DFT results

r²SCAN run on N on Si's site near the interface of SiO2 on Si0.75Ge0.25(001) strained to Si, 2.4 Å into the Si0.75Ge0.25 from interface 1 (remark: one site in one model; includes a wider rearrangement of the stack; the same calculation in HSE06 missed its lab check) finished: ε(0/-1) − E_VBM, Si0.75Ge0.25 = 0.39 eV
TASK run on Si vacancy with added H near the interface of pseudomorphic Si0.75Ge0.25 on Si(001), 3.4 Å into the Si0.75Ge0.25 from interface 1 (remark: one site in one model; one charge is only metastable; the same calculation in HSE06 missed its lab check) finished: ε(+1/0) − E_VBM, Si0.75Ge0.25 = -0.19 eV, ε(-1/-2) − E_VBM, Si0.75Ge0.25 = 1.17 eV
HSE06 run on O vacancy with added N near the interface of HfO2/SiO2 on Si0.75Ge0.25(001) strained to Si, 0.1 Å into the amorphous SiO2 from interface 1, the upper (001) face of Si0.75Ge0.25 against SiO2 (remark: one site in one model; one charge is only metastable; this method missed its lab check) finished: ε(+1/0) − E_VBM, Si0.75Ge0.25 = -0.49 eV